Calculated properties

crystal, symmetry, case, theory, remark, result
niobium cobalt germanide NbCo6Ge6, P6/mmm, "(10-11) slab, 7.5 Å film", GGA-PBEsol, -, mean distance to the nearest neighbour 2.380 Å; distance between the film's outermost nuclei 6.281 Å; shortest distance between two atoms 2.265 Å
ordered Hf0.5Ti0.5GeSi (100), C2, 6.5 Å film, GGA-PBEsol, -, mean distance to the nearest neighbour 2.590 Å; distance between the film's outermost nuclei 4.648 Å; shortest distance between two atoms 2.524 Å
Mn-Cu compound Mn4Cu, R-3m, "(10-11) slab, 8.5 Å film", GGA-PBEsol, doubtful, mean distance to the nearest neighbour 2.258 Å; distance between the film's outermost nuclei 7.503 Å; shortest distance between two atoms 2.119 Å
Ga2AlAsSb2 (100), I-4m2, 8.0 Å film, GGA-PBEsol, -, mean distance to the nearest neighbour 2.697 Å; distance between the film's outermost nuclei 5.691 Å; shortest distance between two atoms 2.597 Å
Co-Cu compound CoCu, P-6m2, "(11-20) slab, 4.9 Å film", GGA-PBEsol, -, mean distance to the nearest neighbour 2.349 Å; distance between the film's outermost nuclei 3.659 Å; shortest distance between two atoms 2.297 Å
H-LaBO3 (010), -, 5.1 Å film, GGA-PBE, -, mean distance to the nearest neighbour 1.564 Å; distance between the film's outermost nuclei 4.621 Å; shortest distance between two atoms 1.344 Å
indium gallium antimonide InGa2Sb3, Imm2, "(010) slab, 20.2 Å film", GGA-PBE, -, mean distance to the nearest neighbour 2.714 Å; distance between the film's outermost nuclei 18.71 Å; shortest distance between two atoms 2.668 Å
Mn-Ir compound Mn3Ir, P63/mmc, "(0001) slab, 7.9 Å film", DFT-LDA, doubtful, mean distance to the nearest neighbour 2.331 Å; distance between the film's outermost nuclei 5.931 Å; shortest distance between two atoms 2.287 Å
Hf6Al2CN (110), C2/m, 9.5 Å film, GGA-PBEsol, -, mean distance to the nearest neighbour 2.303 Å; distance between the film's outermost nuclei 8.379 Å; shortest distance between two atoms 2.037 Å
ordered Cd0.5Zn0.5Se0.5Te0.5 (11-20), P3m1, 6.4 Å film, GGA-PBEsol, -, mean distance to the nearest neighbour 2.493 Å; distance between the film's outermost nuclei 4.632 Å; shortest distance between two atoms 2.368 Å
orthorhombic Mo2C (010), -, 12.1 Å film, GGA-PBE, -, mean distance to the nearest neighbour 2.083 Å; distance between the film's outermost nuclei 10.70 Å; shortest distance between two atoms 2.025 Å
BiSbN2F2, C2/c, "atomically thin sheet, 1 layer", PBE+D3(BJ), -, mean distance to the nearest neighbour 2.090 Å; height between the outermost atoms 4.748 Å; lattice constant a 5.543 Å; lattice constant b 5.576 Å